Computed values

r2SCAN meta-GGA predicts that FeNi₂Pt (P4/mmm) has an incompressibility of 220 GPa.
r2SCAN meta-GGA gives TlPb (P63/mmc) a formation energy of 0.01 eV/atom.
rev-vdW-DF2 gives IrBe2 (I4/mmm) a net magnetization of 0.00 μ_B/atom.
r2SCAN+U gives CuO (C2/c) an incompressibility of 131 GPa.
r2SCAN meta-GGA predicts that TlBa₂LaTi₄O₁₂ (Amm2) has a formation energy of -3.23 eV/atom.
r2SCAN+U gives K₂NiF₅ (Pnma) a highest magnetic moment on any atom of 0.92 μ_B and an energy of the lowest non-ferromagnetic order relative to the ferromagnetic state of -30 meV per magnetic atom.
r2SCAN, from the optical spectrum gives La₂Zn₁₇ (R3̄m) a Drude plasma frequency of 4.06 eV.
HSE06 hybrid DFT predicts that YZr₃Rh₃PtSb₄ (R3m) has a calculated bandgap energy of 1.43 eV.
r2SCAN meta-GGA gives cubic TaN an incompressibility of 354 GPa. Experiment gives TaN (phase not stated) a bulk modulus of 288 GPa.
r2SCAN+U predicts that SrMn(CO3)2 (R-3c) (remark: without LO-TO splitting) has a highest-frequency Γ mode without LO–TO splitting of 1431 cm⁻¹.
Boltzmann equation in r2SCAN+U gives Rh2WO6 (P42/mnm) (temperature: 300) a mean phonon thermal conductivity κ_ph at 300 K calculated using r2SCAN with a Hubbard U correction of 18.0 W m⁻¹ K⁻¹, a κ_lat along the lowest-conductivity axis (T = 300 K, BTE, r²SCAN+U) of 14.30 W m⁻¹ K⁻¹, a ratio of κ_ph along the most conductive direction to that along the least conductive (300 K, Boltzmann equation, r²SCAN+U) of 1.39, a mean phonon Γ/ω at 300 K (r2SCAN+U BTE) of 1.00 % and a coherence fraction κ_C/κ_L at 300 K (r2SCAN+U, BTE) of 2.00 %.
r2SCAN meta-GGA gives monoclinic Ga₂S₃ (Cc) a calculated bandgap energy of 2.33 eV. Experimentally, it has a band gap of 3.2 eV.
r2SCAN meta-GGA gives PbSn₂O₆ (Pbcn) a volumetric mass density of 8.01 g/cm3, a signed distance to the hull of all other phases (positive above) of 22 meV per atom and a cohesive energy of 4.48 eV/atom.
r2SCAN+rVV10 predicts that Sn2O3 (R-3) has an incompressibility of 40 GPa.
r2SCAN meta-GGA gives YMg₉ (P6̄m2) an incompressibility of 38 GPa.
r2SCAN+U gives orthorhombic CuGeO₃ a formation energy of -1.46 eV/atom.